amorphous indium zinc oxide with an atomic In:Zn ratio of 1:2, O atom (neighbours Zn at 1.96 Å (which has 4 O), In at 2.15 Å (5 O), In at 2.15 Å (4 O), Zn at 2.21 Å (5 O); 2.2 Å from the defect) at an O vacancy (charge +2; the missing O was bonded to 1 In and 3 Zn; nearest metals Zn at 2.0 Å, Zn at 2.1 Å, Zn at 2.5 Å, In at 2.8 Å and In at 2.9 Å) by LAK with a full core hole on r2SCAN geometries (remark: such values missed their lab check; a learned potential made the glass; includes a lasting rearrangement of the glass) -> ΔE_onset (O K-edge XAS, relative to the same atom without the defect) 0.28 eV, shift in the center of gravity of the O K-edge absorption relative to the same atom without the defect -0.19 eV
InGaZnO₄ (amorphous, low density, 4.75 g/cm³), O atom (neighbours Ga at 1.86 Å (which has 4 O), Ga at 1.87 Å (4 O), In at 2.17 Å (5 O); 2.55 Å from the defect) at an O vacancy (charge +2; the missing O was bonded to 3 In and 1 Ga; nearest metals In at 2.0 Å, In at 2.2 Å, Ga at 2.4 Å, In at 2.8 Å and Zn at 3.6 Å) by r2SCAN with a full core hole (remark: such values missed their lab check; a learned potential made the glass; includes a lasting rearrangement of the glass) -> ΔE_onset (O K-edge XAS, relative to the same atom without the defect) -0.48 eV, shift in the center of gravity of the O K-edge absorption relative to the same atom without the defect -0.57 eV
a-InGaZnO (In:Ga:Zn = 2:2:1), hydroxyl's O at interstitial H (charge +1) by r2SCAN with a full core hole (remark: such values missed their lab check; a learned potential made the glass; some sites include a lasting rearrangement of the glass) -> shift in the O K-edge absorption threshold from that of the same atom with no defect, average of the 3 sites with bonds to 2 indium and 1 gallium atoms 2.00 eV, shift in the O K-edge absorption threshold from that of the same atom with no defect, average of the 4 sites with bonds to 2 indium and 1 zinc atoms 2.05 eV, O K-edge XAS onset shift versus the same atom in the defect-free cell, averaged over 4 sites with 3 In neighbours 1.82 eV, shift in the O K-edge absorption threshold from that of the same atom with no defect, average of the 5 sites with bonds to 1 indium and 1 gallium atoms 1.26 eV, shift of the O K-edge absorption onset relative to the same atom without the defect, mean over the 4 sites bonded to 1 In, 1 Ga and 1 Zn 2.01 eV, shift in the O K-edge absorption threshold from that of the same atom with no defect, average of the 3 sites with bonds to 1 indium and 1 zinc atoms 1.71 eV
a-InGaZnO (In:Ga:Zn = 2:1:1), O atom (of a hydroxyl; neighbours Ga at 1.89 Å (which has 4 O), Zn at 2.17 Å (5 O), In at 2.19 Å (5 O); H at 1.012 Å; 1.01 Å from the defect) at interstitial H (charge +1; as a hydroxyl; nearest metals Ga at 2.5 Å, In at 2.6 Å, In at 2.6 Å, Zn at 2.8 Å and In at 2.9 Å) by r2SCAN with a full core hole (remark: such values missed their lab check; a learned potential made the glass) -> ΔE_onset (O K-edge XAS, relative to the same atom without the defect) 2.09 eV, shift in the center of gravity of the O K-edge absorption relative to the same atom without the defect 1.31 eV
amorphous In-Ga-Zn oxide (In:Ga:Zn = 5:1:3), O atom (neighbours Zn at 1.90 Å (which has 4 O), Zn at 2.01 Å (4 O), Zn at 2.03 Å (4 O), In at 2.29 Å (5 O); 3.36 Å from the defect) at an O vacancy (charge +2; the missing O was bonded to 2 In and 2 Zn; nearest metals In at 2.1 Å, Zn at 2.4 Å, In at 2.6 Å, Zn at 2.8 Å and Zn at 2.8 Å) by LAK with a full core hole on r2SCAN geometries (remark: such values missed their lab check; a learned potential made the glass; includes a lasting rearrangement of the glass) -> ΔE_onset (O K-edge XAS, relative to the same atom without the defect) -0.25 eV, shift in the center of gravity of the O K-edge absorption relative to the same atom without the defect 0.04 eV
amorphous In-Ga oxide (In:Ga = 2:1), O atom (neighbours In at 2.19 Å (which has 6 O), In at 2.20 Å (5 O), In at 2.25 Å (6 O), In at 2.30 Å (6 O); 2.02 Å from the defect) at an O vacancy (charge +2; the missing O was bonded to 2 In and 2 Ga; nearest metals Ga at 2.3 Å, Ga at 2.3 Å, In at 2.4 Å, In at 2.4 Å and In at 3.6 Å) by LAK with a full core hole on r2SCAN geometries (remark: such values missed their lab check; a learned potential made the glass) -> ΔE_onset (O K-edge XAS, relative to the same atom without the defect) 0.10 eV, shift in the center of gravity of the O K-edge absorption relative to the same atom without the defect -0.67 eV
amorphous gallium zinc oxide with an atomic Ga:Zn ratio of 1:2, O atom (neighbours Zn at 1.95 Å (which has 4 O), Zn at 1.95 Å (4 O), Zn at 1.99 Å (3 O), Zn at 2.06 Å (4 O); 2.98 Å from the defect) at an O vacancy (charge 0; the missing O was bonded to 1 Ga and 2 Zn; nearest metals Zn at 1.3 Å, Ga at 1.6 Å, Zn at 1.7 Å, Zn at 3.4 Å and Ga at 3.5 Å) by r2SCAN with half a core hole (remark: such values missed their lab check; a learned potential made the glass) -> ΔE_onset (O K-edge XAS, relative to the same atom without the defect) -0.67 eV, shift in the center of gravity of the O K-edge absorption relative to the same atom without the defect 0.15 eV
amorphous In-Ga-Zn oxide (In:Ga:Zn = 1:2:1), O atom (neighbours Ga at 1.83 Å (which has 4 O), Zn at 1.97 Å (5 O), In at 2.05 Å (5 O); 3.6 Å from the defect) at an O vacancy (charge 0; the missing O was bonded to 2 Ga and 2 Zn; nearest metals Ga at 1.3 Å, Zn at 1.8 Å, Zn at 2.0 Å, Ga at 2.4 Å and Ga at 3.2 Å) by LAK with a full core hole on r2SCAN geometries (remark: such values missed their lab check; a learned potential made the glass; includes a lasting rearrangement of the glass) -> ΔE_onset (O K-edge XAS, relative to the same atom without the defect) -0.03 eV, shift in the center of gravity of the O K-edge absorption relative to the same atom without the defect -0.03 eV
amorphous gallium zinc oxide with an atomic Ga:Zn ratio of 1:5, hydroxyl's O at interstitial H (charge +1) by r2SCAN with half a core hole (remark: such values missed their lab check; a learned potential made the glass; some sites include a lasting rearrangement of the glass) -> E_onset(defect) − E_onset(defect-free) for the O K edge of the same atom, averaged over 28 sites 2.01 eV, ΔE_onset (O K-edge XAS, same atom with defect minus without, min over 28 sites) 1.17 eV, defect-induced shift of the O K-edge XAS onset for the same atom (highest of 28 sites) 2.57 eV, 1σ spread in the O K-edge onset shift across 28 sites 0.30 eV, shift in the O K-edge absorption threshold from that of the same atom with no defect, average of the 5 sites with bonds to 1 gallium and 2 zinc atoms 1.91 eV, O K-edge XAS onset shift versus the same atom in the defect-free cell, averaged over 19 sites with 3 Zn neighbours 2.06 eV